Computed values

| Formula | System | Functional | Mean QTAIM (Bader) atomic charge in the starting surface, surface Si subsequently bonded to 1 added S [e] | Mean Bader charge of surface Si bonded to 1 added S, after modification [e] | Mean d(Si–O) of intact back bonds, pre-modification, surface Si receiving 1 added S [angstrom] | Average backbond length to O after the modification for surface Si bound to 1 of the added S (intact backbonds only) [angstrom] |
|---|---|---|---|---|---|---|
| initially bare α-quartz SiO2(0001), closed by siloxane bridges, after replacing 1.4 O per nm² by S | 1.44 nm² cell | r2SCAN+rVV10 | 3.35 | 3.23 | 1.612 | 1.617 |